Calculated properties

* gas-phase dissociative ionization e⁻ + LaCl3(OMe2) → LaCl3 + Me2O⁺ + 2 e⁻: PBE0-D3(BJ)//ωB97X-D3(BJ) (remark: not checked against measurements) thermochemical threshold E_th(0 K) 10.74 eV
* the gas-phase dissociative electron attachment e⁻ + SbCl2(NCO) → SbCl(NCO)⁻ + Cl: r2SCAN-D4//ωB97X-D3(BJ) (remark: not checked against measurements) thermochemical threshold E_th(0 K) 1.59 eV
* the gas-phase dissociative ionization e⁻ + SnMe4 → SnMe3 + CH3⁺ + 2 e⁻: CCSD(T)//ωB97X-D3(BJ) (remark: not checked against measurements) thermochemical threshold E_th(0 K) 12.82 eV
* the gas-phase ion-pair formation e⁻ + TaCl5(NHMe2) → TaCl4(NHMe2)⁺ + Cl⁻ + e⁻: PBE0-D3(BJ)//ωB97X-D3(BJ) (remark: not checked against measurements) thermochemical threshold E_th(0 K) 6.69 eV